First-principles data

HSE predicts that an O vacancy in amorphous In-Ga-Sn-Zn oxide (In:Ga:Sn:Zn = 2:1:1:2) (site-averaged, Fermi level at the conduction band minimum (n-type limit), ½O2 reference) (remark: a learned potential made the glass; not checked against measurements) has a formation energy (charge +2) of 2.75 eV. PBEsol ΔSCF on r2SCAN+rVV10 geometries gives an O atom (in HO2; bonded to O, and to Sn of the surface; accepting an H bond from O) of the adsorbed product of the step OH* + H2O2 → OOH* + H2O on hydroxylated rutile SnO2(110) with surface densities of 4.7 terminal and 4.7 bridging OH per nm² (coverage = 0.78/nm2) (remark: not checked against measurements; the product may have lower forms) a core-level O 1s binding-energy shift (relative to O bonded to H and O in gaseous H2O2) of -3.65 eV. optB88-vdW//rev-vdW-DF2 predicts that H2 adsorbed on Ru/Si-terminated CsCl-type RuSi(110) precovered with 14.4 H per nm² (A = 0.97 nm²) (remark: the same calculation in rev-vdW-DF2 missed its lab check on clean surfaces; it binds differently on the clean surface) has a change in adsorption energy from the clean surface (positive if weaker) of 0.18 eV. r2SCAN ΔSCF gives an O atom (of a hydroxyl; neighbours In at 2.17 Å (which has 6 O), In at 2.27 Å (5 O), Zn at 2.34 Å (5 O); H at 0.986 Å; 0.99 Å from the defect) at interstitial H (charge -1; as a hydroxyl; nearest metals Ga at 2.4 Å, In at 2.6 Å, In at 2.7 Å, In at 2.7 Å and In at 3.2 Å) in a-InGaZnO (In:Ga:Zn = 10:1:1) (remark: a learned potential made the glass; metals trap two of the electrons, and in HSE06 such forms are almost never as stable as charge +1; includes a lasting rearrangement of the glass; without the cell's charged background, about 0.2 eV higher per unit of positive charge) a core-level O 1s binding-energy shift (relative to its element's mean in the defect-free film) of 1.03 eV. DD-r2SCAN predicts that S replacing O paired with a H interstitial defect in α-quartz SiO2 [P3221] (μ_tot(q = 0) = 1 μB, μ_tot(q = -1) = 0 μB, q = -1 in a metastable atomic configuration) (remark: one charge is never the lowest (negative U); such values missed their lab check) has a relaxation energy (charge 0, from the geometry of charge -1) of 2.77 eV and a relaxation energy (charge -1, from the geometry of charge 0) of 2.78 eV. r2SCAN with semicore states gives an O atom (bonded to 1 In, 1 Ga and 1 Zn at 1.88 to 2.04 Å) in a-InGaZnO (In:Ga:Zn = 1:4:1) (no defects, quench #7) (remark: such values missed their lab check; a learned potential made the glass) a quadrupole coupling C_Q of ¹⁷O of 4.30 MHz. HISS predicts that As replacing N paired with B replacing Ga in α-GaN (net spin moment: 0 μB for charge +2, 1 μB for charge +1) (remark: one vibration describes it poorly; such values missed their lab check) has a Huang Rhys factor (charge +2, from the geometry of charge +1) of 25, an effective phonon energy (charge +2, along the +2/+1 configuration coordinate) of 36 meV, a Huang Rhys factor (charge +1, from the geometry of charge +2) of 52, an effective phonon energy (charge +1, along the +2/+1 configuration coordinate) of 42 meV and an emission width at 0 K (electron capture at charge +2) of 0.47 eV. r2SCAN+rVV10 predicts that the band of the C-H stretch of CH bonded to two C and Pt (the higher in wavenumber of 2 such; 3 modes per cell) at the reacting site after the step Pt(MeCp)Me3 → Pt(MeCp)Me2* + Me* on Ru(0001) covered by a quarter monolayer of hcp-hollow O in a (2×2) structure (simulation cell of 1.0 nm²) (remark: the product may have lower forms) has a mean length of the stretching bonds of 1.081 Å and a Cartesian force constant between the bond's two atoms (along the bond) of 33.9 eV/Å². r2SCAN+rVV10 on rev-vdW-DF2 geometries predicts that an ordered monolayer of the alcohol C8H18O (R-OH → RO* + ½ H2, R = octyl) on clean aluminum (111) surface (3.63 molecules per square nanometre, with 1 in the computational cell) (remark: not checked against measurements; a thicker slab binds a little more weakly) has a reaction energy per molecule (from the uncoated surface and the gas, negative if favourable) of -1.73 eV. LAK on r2SCAN geometries predicts that a Zn atom (neighbours O at 2.00, 2.03, 2.07 and 2.19 Å; H at 1.78 Å; nearest metal Ga at 2.87 Å; 1.78 Å from the defect) at an O vacancy holding one H (charge 0; as H on metal; the missing O was bonded to 1 Ga and 2 Zn; nearest metals Zn at 1.6 Å, Zn at 1.8 Å, Ga at 2.2 Å, Zn at 3.3 Å and Ga at 3.3 Å) in reduced-density amorphous InGaZnO4 (ρ = 5.53 g cm⁻³) (remark: a learned potential made the glass; this form is never the stable one in HSE06) has a net s spin on the atom (in its PAW sphere) of 0.009 electrons, a net p spin on the atom (in its PAW sphere) of 0.009 electrons and a net d spin on the atom (in its PAW sphere) of 0.003 electrons. r2SCAN+rVV10 predicts that the reaction Nb-O + H2 → Nb-H + H-O of one molecule with one Nb-O bond in non-crystalline Nb2O5 (for one representative 1.89 Å Nb–O bond, attacked Nb coordinated by 7 O, leaving O by 2 Nb, Nb–O–Nb angle 139°) (remark: a learned potential made the glass) has a zero-point correction to the energy of the molecule beside the bond before it reacts (relative to the free gas and the empty glass) of 0.11 eV. HSE predicts that Ga replacing Zr paired with N replacing O in monoclinic ZrO2 (charge +1, spin 1/2, on the O site with 3 Zr at a mean 2.09 Å, about C1 symmetry, nucleus: Ga with 4 O at 1.85 to 2.17 Å and 1 N at 1.93 Å, part of the defect, 1.93 Å from the atom with the most spin) (remark: this charge is never the stable one; the isotropic part lacks core polarization) has a principal ⁶⁹Ga hyperfine value (smallest in size) of -110 MHz, a principal ⁶⁹Ga hyperfine value (middle in size) of -115 MHz and a principal ⁶⁹Ga hyperfine value (largest in size) of -118 MHz. HSE06 ΔSCF on r2SCAN geometries predicts that an In atom (with a share of the trapped electrons; neighbours O at 2.13, 2.21, 2.28 and 2.31 Å; nearest metal Ga at 2.60 Å; 1.92 Å from the defect) at an O vacancy with one H 3.2 Å away (charge -1; as H on metal; the missing O was bonded to 2 In, 1 Ga and 1 Zn; the metals nearest to the vacant site are Ga at 1.5 Å, In at 1.9 Å, In at 2.1 Å, Ga at 3.7 Å and In at 3.8 Å) in amorphous In-Ga-Zn oxide (In:Ga:Zn = 4:1:1) (remark: not checked against measurements; a learned potential made the glass; it may ionize in a larger cell; metals trap two of the electrons, and in HSE06 such forms are almost never as stable as charge +1; includes a lasting rearrangement of the glass; without the cell's charged background, about 0.2 eV higher per unit of positive charge) has a core-level In 3d binding-energy shift (relative to its element's mean in the defect-free film) of -0.21 eV. HSE predicts that Sn replacing Hf in zircon-type HfSiO4 (charge +1, spin 1/2, about C1 symmetry, nucleus: O with 1 Si at 1.61 Å, 1 Sn at 2.22 Å and 1 Hf at 2.26 Å, 2.52 Å from the atom with the most spin) has a principal ¹⁷O hyperfine value (smallest in size) of 5.11 MHz, a principal ¹⁷O hyperfine value (middle in size) of 5.41 MHz, a principal ¹⁷O hyperfine value (largest in size) of -19.9 MHz and a core-polarization part of the isotropic ¹⁷O hyperfine coupling of 6.97 MHz. LAK on r2SCAN geometries predicts that an O atom (bonded to 2 In and 2 Ga; 3.78 Å from the defect) at interstitial H (charge +1; as a hydroxyl; nearest metals Ga at 2.5 Å, In at 2.6 Å, In at 2.8 Å, In at 3.1 Å and In at 3.3 Å) in a-InGaZnO (In:Ga:Zn = 3:2:1) (remark: such values missed their lab check; a learned potential made the glass) has a quadrupole coupling C_Q of ¹⁷O of -3.62 MHz. ωB97M-V/SMD//B3LYP-D4 gives the intermediate of acidic H3O⁺ hydrolysis breaking the Si–Ge bond of the SiGe model cluster SiH(GeH3)(OH)-GeH3 in water (3 further explicit waters, etchant at 1 mol/L, direct path with no adduct; at this point: with the bond broken and a new group on the center) an intrinsic atomic orbital charge on the central Si of 1.25 e and an intrinsic atomic orbital charge on the leaving Ge of -0.30 e.